## TaV<sub>2</sub>Ru (space group F-43m)
rMS-RPBEl results
energy of formation: -0.3 eV per atom